DFT results

Crystal & System & Functional & Greatest force pulling the SiF back [eV/Å] & Rise of the SiF at the greatest force [Å] & Angle of its flight from the normal (as the SiF comes clear) [degrees] & Kinetic energy of its lateral motion (as the SiF comes clear) [eV] & Kinetic energy of its rotation and vibration (as the SiF comes clear) [eV] & Kinetic energy of the slab (as the SiF comes clear) [eV] \\
\hline
initially bare α-quartz SiO2(0001), closed by siloxane bridges, then modified (added HF: 0.7 per nm²) & recoil ejection of SiF from the surface, kick along the outward normal to the group SiF as a whole, which has 3 Si-O bonds to the surface and whose Si lies 1.52 Å below the highest atom, 1.44 nm² cell at 0 K, one trajectory after a recoil of 23.94 eV & r2SCAN molecular dynamics & 12.76 & 0.86 & 18 & 0.37 & 1.38 & 1.28 \\